First-principles data

Ir2CoGa (space group Fm-3m) | DFT (r2SCAN) | V/N 13.3 Å³/atom